Computed values

Pt5IrV2 (Amm2, orthorhombic) by r²SCAN => mean atomic volume 14.6 Å³/atom
SnPd9Hf2 (P4/mmm, tetragonal) by r²SCAN => mean atomic volume 15.8 Å³/atom
Rh4La6Ca (P1, triclinic) by r²SCAN => mean atomic volume 28.3 Å³/atom
PtNb8 (I4/mmm, tetragonal) by r²SCAN => mean atomic volume 17.6 Å³/atom
PtIrY2Si4 (Amm2, orthorhombic) by r²SCAN => mean atomic volume 18.0 Å³/atom
Ra2RuF8 (C2/m) by r²SCAN => mean atomic volume 19.3 Å³/atom
Cu2AgCs3Cl8 (C2/m, monoclinic) by r2SCAN+rVV10 => mean atomic volume 29.1 Å³/atom
TiCr4CuSe8 (F-43m, cubic) by r²SCAN => mean atomic volume 21.0 Å³/atom
NpSeBr9 (P21/m, monoclinic) by r2SCAN+rVV10 => mean atomic volume 33.3 Å³/atom
ZnCr4V5 (P4/mmm, tetragonal) by r²SCAN => mean atomic volume 12.9 Å³/atom
La5ON4 (Immm, orthorhombic) by r²SCAN => mean atomic volume 18.3 Å³/atom
Fe7Zr2 (C2/m, monoclinic) by r²SCAN => mean atomic volume 14.0 Å³/atom
BiBa4As2 (I-42d, tetragonal) by r2SCAN+rVV10 => mean atomic volume 37.3 Å³/atom
PdTeS (C2/m, monoclinic) by r²SCAN => mean atomic volume 22.6 Å³/atom
PaNH2 (Pmmn) by r²SCAN => mean atomic volume 10.2 Å³/atom
Sn3Pd2Ba (C2/m, monoclinic) by r²SCAN => mean atomic volume 24.5 Å³/atom
Sr2LiNaBr6 (R3, rhombohedral) by r2SCAN+rVV10 => mean atomic volume 31.0 Å³/atom
Sr5Si7 (P-62m) by r²SCAN => mean atomic volume 25.5 Å³/atom
ScB12C2 (Imma, orthorhombic) by r²SCAN => mean atomic volume 7.3 Å³/atom
C16H15Br3S2 (P-1, triclinic) by r2SCAN+rVV10 => mean atomic volume 11.6 Å³/atom
Ni8Co4Fe (C2/m, monoclinic) by r²SCAN => mean atomic volume 10.7 Å³/atom
InNaRbI6 (P1, triclinic) by r2SCAN+rVV10 => mean atomic volume 40.0 Å³/atom
CdCrPuO6 (P-31c) by r2SCAN+U => mean atomic volume 12.7 Å³/atom
InBaSb (P3m1, trigonal) by r2SCAN+rVV10 => mean atomic volume 35.8 Å³/atom